Computed values

crystal  symmetry  system  theory  remark  oxygen-17 hyperfine interaction tensor eigenvalue closest to zero [MHz]  intermediate-magnitude principal value of the ¹⁷O hyperfine tensor [MHz]  principal component of A(¹⁷O) with the largest absolute value [MHz]  core-polarisation term of the isotropic ¹⁷O HFCC [MHz]
HfO2  Pca21  Y on Hf's site, charge 0, spin 1/2, about C1 symmetry, nucleus: O with 2 Hf at 2.02 to 2.13 Å and 1 Y at 2.43 Å, 2.34 Å from the atom with the most spin  hybrid DFT (HSE06)  a lower, rearranged state exists; the defect's images may have set the spin's place; the electron may be partly the host's own  16.6  17.8  -160  50.7
m-ZrO2  -  nearest-neighbor Al_Zr–Al_Zr pair, charge -1, spin 1/2, about C1 symmetry, nucleus: O with 1 Al at 1.92 Å and 1 Zr at 2.22 Å, with the most spin  hybrid DFT (HSE06)  this charge is never the stable one  57.8  59.0  -293  101
ordered Hf0.5Zr0.5O2  Pc, no. 7  nearest-neighbor N_O–Sr_Hf pair, polar orthorhombic phase, Hf and Zr in alternate (001) planes, charge +2, spin 1/2, on the O site with 2 Hf and 1 Zr at a mean 2.11 Å, about C1 symmetry, nucleus: O with 2 Zr at 2.03 to 2.17 Å and 1 Hf at 2.14 Å, 2.59 Å from the atom with the most spin  hybrid DFT (HSE06)  -  0.00  0.36  -5.18  1.00